Simulation summary

Within PBEsol on HSE06 geometries, C on Si's site next to S on Si's site in diamond cubic Si [Fd-3m] (charge +1, spin 1/2, about C3v symmetry, nucleus: Si with 4 Si at 2.36 Å, 7.19 Å from the atom with the most spin, mean of 3 alike) (remark: sensitive to the k-mesh; the isotropic part lacks core polarization) is found to have an isotropic ²⁹Si hyperfine parameter A_iso of -1.23 MHz and a ²⁹Si dipolar hyperfine coupling T (A∥ = a_iso + 2T) of -1.03 MHz.